| Formula | Case | Functional | Remark | log10 of the surface reaction rate constant relative to the adsorbed state, k in s⁻¹, T = 250 °C |
|---|---|---|---|---|
| amorphous SiO2 surface with an OH density of 4.1 nm⁻² | reaction [CH3O3S]* + HfCl4 → Cl* + [CH3O3S]HfCl3 at a full inhibitor layer of methanesulfonic acid (bound by MeSO3H + OH* → CH3SO3* + H2O; 3.4 per nm²), less one molecule per cell,, at a gas pressure of 10 Pa, in a 1.45 nm² simulation cell | transition-state theory on ωB97M-V//r²SCAN+rVV10 | not checked against measurements; an unconfirmed saddle; one patch of a glass that a learned potential made; the slab has a lower form; with estimated vibrations | 2.2 |